[PBEsol] Pt2CuIn (P4/mmm): Debye temperature (elastic) = 287.7 K
[LDA] ordered Zr0.25Hf0.75O2 (Cmmm): Debye temperature (elastic) = 504.3 K
[RPBE] rock-salt GaAs (Fm-3m): Debye temperature (elastic) = 224.9 K [experiment: GaAs (zincblende, F-43m): Debye temperature = 344 K (300 K)]
[MACE-MPA-0 (machine-learned potential)] InGaAlSb3 (Cm): Debye temperature (elastic) = 220.8 K